{"formula": "a-SiO₂ in the dried state (surface concentration of free OH: 1.4/nm²) with Si sites that are strained and exposed", "case": "reaction SiHCl3 → SiHCl2* + Cl* (opening one of the surface's Si-O bonds), in-plane cell area 1.45 nm²", "xc": "r²SCAN+rVV10", "remark": "one patch of a glass that a learned potential made; the slab has a lower form", "dTS(Si–O) of the bond formed in the reaction [angstrom]": 2.23, "dTS(Cl–Si) of the bond formed in the reaction [angstrom]": 2.32, "Si–Cl separation at the saddle point for the bond that breaks [angstrom]": 2.16, "O–Si separation at the saddle point for the bond that breaks [angstrom]": 1.79, "lower bound for the imaginary normal-mode frequency of the first-order saddle point [cm^-1]": 91, "zero-point energy difference between the transition state and the separated reactants [eV]": 0.01}
{"formula": "a-HfO₂ slab with 6.7 surface OH per nm²", "case": "reaction C3H9Si* + H2O → C3H10OSi + H* at a full inhibitor layer of (diethylamino)trimethylsilane (bound by SiMe3(NEt2) + H* → SiC3H9* + C4H11N; 2.5 per nm²), in-plane cell area 1.19 nm²", "xc": "r²SCAN+rVV10", "remark": "one patch of a glass that a learned potential made", "dTS(Si–O) of the bond formed in the reaction [angstrom]": 1.95, "dTS(H–O) of the bond formed in the reaction [angstrom]": 1.03, "O–H separation at the saddle point for the bond that breaks [angstrom]": 1.46, "Si–O separation at the saddle point for the bond that breaks [angstrom]": 1.84, "lower bound for the imaginary normal-mode frequency of the first-order saddle point [cm^-1]": 144}
{"formula": "adsorbate-free amorphous Al₂O₃", "case": "reaction SiMe3(NMe2) → SiMe3* + NMe2* (SiMe3(NMe2) = (dimethylamino)trimethylsilane), in-plane cell area 1.11 nm²", "xc": "r²SCAN+rVV10", "remark": "one patch of a glass that a learned potential made", "dTS(Si–O) of the bond formed in the reaction [angstrom]": 1.88, "dTS(N–Al) of the bond formed in the reaction [angstrom]": 1.88, "Si–N separation at the saddle point for the bond that breaks [angstrom]": 2.09, "lower bound for the imaginary normal-mode frequency of the first-order saddle point [cm^-1]": 52, "zero-point energy difference between the transition state and the separated reactants [eV]": 0.07}
{"formula": "β-Si₃N₄(0001) (NH₂: 6.0 nm⁻², NH: 6.0 nm⁻²)", "case": "etch step (*N)2(*NH)SiH + H2O(g) → (*N)2SiH(OH)···*NH2 (H2O adding across the Si-N back bond (to *NH)), A_cell = 1.50 nm²", "xc": "r²SCAN+rVV10", "Si-O distance at the transition state (a bond that the reaction forms) [Å]": 2.01, "N-H distance at the transition state (a bond that the reaction forms) [Å]": 1.28, "oxygen–hydrogen separation in the transition state for the bond that breaks [angstrom]": 1.18, "lower limit for the imaginary reaction-coordinate frequency of the activated complex [cm^-1]": 968}
{"formula": "(100) surface of Si₀.₅Ge₀.₅ in the 2×1 reconstruction with one H at each end of every dimer", "case": "etch step (*Ge)(*GeH)(*Si)Si(OH) + H2O(g) → (*Ge)(*Si)Si(OH)2 + *GeH2 (H2O breaking the Si-Ge dimer bond), reactant geometry at Si: r(Si–O) = 1.66, r(Si–Si) = 2.36, r(Si–Ge) = 2.40 and 2.46 Å, scissile bond 2.46 Å, A_cell = 1.22 nm²", "xc": "r²SCAN+rVV10", "remark": "one random arrangement of the alloy", "Si-O distance at the transition state (a bond that the reaction forms) [Å]": 1.92, "Ge-H distance at the transition state (a bond that the reaction forms) [Å]": 2.37, "oxygen–hydrogen separation in the transition state for the bond that breaks [angstrom]": 0.99, "silicon–germanium separation in the transition state for the bond that breaks [angstrom]": 3.09}
{"formula": "pristine TiN(100)", "case": "reaction Si(nBu)(OH)3 → Si(nBu)(OH)2* + OH* (Si(nBu)(OH)3 = butyltrihydroxysilane), in-plane cell area 1.16 nm²", "xc": "r²SCAN+rVV10", "Si–O separation at the saddle point for the bond that breaks [angstrom]": 2.31, "lower bound for the imaginary normal-mode frequency of the first-order saddle point [cm^-1]": 223}
{"formula": "Si(100)-(2×1), with one H on each dimer atom", "case": "etch step (*Ge)2(*SiH)SiH + H2O2(g) → (*Ge)(*SiH)SiH(OH) + *Ge(OH) (H2O2 breaking the Si-Ge back bond; Ge in place of two of the site's Si neighbours), 1.18 nm² cell", "xc": "r²SCAN+rVV10", "remark": "a structure isn't fully relaxed", "Si-O separation at the saddle point (bond formed in the reaction) [angstrom]": 1.91, "Ge-O separation at the saddle point (bond formed in the reaction) [angstrom]": 3.10, "O···O separation in the transition state, a bond that is broken [angstrom]": 1.77, "interatomic Si-Ge distance in the activated complex (bond cleaved by the reaction) [angstrom]": 2.43, "lower bound on the barrier's imaginary frequency along the reaction coordinate at the transition state [cm^-1]": 339}